YB (yttrium boride) (No. 166) by PET-OMAD-S (machine-learned potential) → volume 16.6 Å³/atom
Pr2Zr2O5S2 (I4/mmm) by r2SCAN meta-GGA → net moment 0.36 μB/atom
LiHg2TlSe3S (No. 8) by DFT (PBEsol) → bulk modulus 39 GPa
Hf2TiSe3Te3 (No. 156), under an applied pressure of 2 GPa by r²SCAN+D3(BJ) → change in volume -5.579 %
InAl3As4 (indium aluminum arsenide) (No. 8) by optB88-vdW → volume 25.0 Å³/atom
BeCdSn2Sb4 (I-42m) by r2SCAN meta-GGA → volume 31.3 Å³/atom
NbTi2InB (niobium titanium indium boride) (No. 123) by r2SCAN meta-GGA → density of states within about 0.2 eV of the Fermi level 0.690 states/eV per atom, Drude plasma energy (mean over directions) 2.934 eV, Drude plasma energy (in the basal plane) 2.754 eV, Drude plasma energy (along c) 3.264 eV, resistivity times mean free path, ρλ (mean over directions) 15.65 10⁻¹⁶ Ω m², resistivity times mean free path, ρλ (in the basal plane) 18.21 10⁻¹⁶ Ω m²
CdZn3S2Te2 (No. 160) by DFT (PBEsol) → energy of formation -0.49 eV/atom
Ta5VC3 (P3m1) by HSE06 hybrid DFT → calculated band gap 0.00 eV
V4GaGe (P4/mmm) by DFT (PBEsol) → resistivity times mean free path, ρλ (in the basal plane) 11.60 10⁻¹⁶ Ω m², resistivity times mean free path, ρλ (along c) 29.16 10⁻¹⁶ Ω m², Poisson's ratio (Hill average) 0.287, longitudinal speed of sound in a polycrystal 6.515 km/s, transverse speed of sound in a polycrystal 3.561 km/s, elastic Debye temperature 498.4 K
Mg3Zn3S4Te2 (No. 156) by WC (remark: doubtful: it includes the strain energy of another functional's geometry) → energy of formation -0.83 eV/atom
PbSi5C4Ge2 (No. 156) by r2SCAN meta-GGA (remark: without LO-TO splitting) → top optical phonon 836 cm-1
PtIn2 (Fm-3m), +2.4% biaxial strain in the (111) plane by r²SCAN-L (remark: doubtful) → energy relative to the unstrained cell 7.468 meV/atom
FrRbTiCl6 (F-43m), on the lattice of FrCsTiCl6 by r2SCAN meta-GGA → lowest optical phonon at the zone centre (negative if imaginary) 37.83 cm⁻¹, mean electronic relative permittivity 2.916, long-wavelength refractive index (mean over directions) 1.708, birefringence (extraordinary less ordinary index) 0.000
intermetallic Sc3NiCu2 (No. 123), same cell size and shape as Sc3NiZn2 by optB88-vdW → density of states within about 0.2 eV of the Fermi level 0.807 states/eV per atom
Li3TaO4 (lithium tantalum oxide) (No. 12), (001) biaxial strain, ε = -1% by r2SCAN meta-GGA (remark: without LO-TO splitting) → top optical phonon 761 cm-1